Formula  Symmetry  Case  Method  Result
Ti8Nb2CrSb5  I422  (100) facet  BEEF-vdW, on RPBE's structures  adsorption energy ΔE_H calculated with the BEEF-vdW functional -1.02 eV; BEEF-vdW-computed energy of adsorption for OH -2.65 eV; ΔΔE_ads(H − OH) from DFT with BEEF-vdW 1.63 eV
RbC4O3N2H4I  P21/c  -  DFT-r2SCAN  equilibrium crystal shape (ECS) elongation 1.262; degree of flatness of the equilibrium particle shape 1.67; area fraction of the dominant facet family in the Wulff shape 30 %; formation energy of a 5 nm nanoparticle -0.716 eV per atom
GdCl3  Cmcm  -  DFT-r2SCAN  computed band gap 3.4 eV
PbZn15Ge16O48  R3  -  r2SCANh  computed band gap 2.4 eV
Pb24AlSn8Te32  Cm  no spin  r2SCAN+rVV10  ΔHf -0.4 eV per atom
Pt2Ge5  C2/c  (40-1) facet  DFT (LDA)  surface energy γ 0.9 J/m²
AgCd2GaSe2S2  Cm  -  r2SCAN+rVV10  volume 25 Å3/atom
Zr2TiSiO8  P2  -  DFT-HSE06  computed band gap 4.2 eV